Calculated properties

r²SCAN on HSE06 geometries gives the Cu interstitial complexed with Mg on the Hf site in monoclinic hafnium dioxide (charge 0, spin 1/2, about C1 symmetry, nucleus: Hf with 7 O at 2.00 to 2.28 Å, 3.77 Å from the atom with the most spin) (remark: hardly checked against measurements for such a metal; the isotropic part lacks core polarization) an isotropic component of the ¹⁷⁷Hf hyperfine tensor of 3.92 MHz and a ¹⁷⁷Hf dipolar HFC A_dip (A∥ = A_iso + 2A_dip) of 0.87 MHz.

DD-PBE0 on HSE06 geometries gives Ge on the Hf site in hafnium orthosilicate (No. 141) (charge +1, spin 1/2, about C1 symmetry, nucleus: Hf with 8 O at 2.06 to 2.37 Å, 2.16 Å from the atom with the most spin) (remark: the isotropic part lacks core polarization) an isotropic component of the ¹⁷⁷Hf hyperfine tensor of -16.7 MHz and a ¹⁷⁷Hf dipolar HFC A_dip (A∥ = A_iso + 2A_dip) of 0.54 MHz.

DD-PBE0 on HSE06 geometries predicts that Hf on the Al site complexed with Ga on the Al site in θ-aluminium oxide (charge 0, spin 1/2, on the Al site with 4 O at a mean 1.77 Å and the Al site with 6 O at a mean 1.93 Å, about C1 symmetry, nucleus: Hf with 6 O at 2.02 to 2.25 Å, part of the defect and with the most spin) (remark: hardly checked against measurements for such a metal; this charge is never the stable one; the orbital term is left out, and may be large; the isotropic part lacks core polarization) has an isotropic component of the ¹⁷⁷Hf hyperfine tensor of 215 MHz and a ¹⁷⁷Hf dipolar HFC A_dip (A∥ = A_iso + 2A_dip) of 9.39 MHz.

DFT-HSE06 predicts that W on the Hf site complexed with Al on the Hf site in HZO (No. 7) (polar orthorhombic phase, Hf and Zr in alternate (001) planes, charge -1, spin 1, about C1 symmetry, nucleus: Hf with 7 O at 2.05 to 2.26 Å, 3.54 Å from the atom with the most spin) (remark: hardly checked against measurements for such a metal; the isotropic part lacks core polarization) has an isotropic component of the ¹⁷⁷Hf hyperfine tensor of 3.77 MHz and a ¹⁷⁷Hf dipolar HFC A_dip (A∥ = A_iso + 2A_dip) of 0.25 MHz.